| Formula | Symmetry | Method | Remark | Net magnetic moment [μB/atom] |
|---|---|---|---|---|
| tetratin triphosphide | R-3m | r2SCAN+rVV10 | - | 0.00 |
| Zn<sub>17</sub>ScLi | R3m | r2SCAN+rVV10 | - | 0.00 |
| AlScB<sub>4</sub> | P6/mmm | r2SCAN+rVV10 | - | 0.00 |
| La<sub>5</sub>C<sub>2</sub>Cl<sub>9</sub> | P-1 | DFT-r2SCAN | - | 0.00 |
| chalcopyrite copper aluminium ditelluride | - | HSE06+D3 | - | 0.00 |
| AuNb<sub>2</sub>Ta | Ama2 | DFT-r2SCAN | the magnetic order is undecided | 0.15 |
| Sr7Cu44As23 | Fm-3m | DFT-r2SCAN | - | 0.00 |
| NiZn<sub>3</sub>Cd<sub>12</sub>Te<sub>16</sub> | Fmm2 | r2SCAN+rVV10 | - | 0.00 |
| SbAsTe<sub>3</sub> | Cmc2<sub>1</sub> | rev-vdW-DF2 | - | 0.00 |
| Tm3Y2Pt4 | P21/c | DFT-r2SCAN | 4f moments left out | 0.00 |
| yttrium tungstate | C2/c | DFT-r2SCAN | - | 0.00 |
| tapiolite-(Mn) (manganese(II) tantalate) | - | DFT-HSE06 | - | 0.00 |
| In<sub>3</sub>Y<sub>2</sub> | P4/mbm | DFT-r2SCAN | - | 0.00 |
| GdScO3 | P63cm | DFT-r2SCAN | the magnetic order is undecided | 0.47 |
| W<sub>2</sub>MnYO<sub>8</sub> | P2/c | r2SCANh | - | 0.33 |
| Sn<sub>4</sub>Cu<sub>8</sub>Ca<sub>3</sub> | P6<sub>3</sub>mc | DFT-r2SCAN | - | 0.00 |